Crystal	Space group	Case	Functional	Surface energy [J/m²]
Hf5MgN6(010) surface	C2/m	slab thickness = 4.7 Å	PBEsol	3.6
Ni2Sc2Si(100) surface	Immm	slab thickness = 7.8 Å	r²SCAN	1.8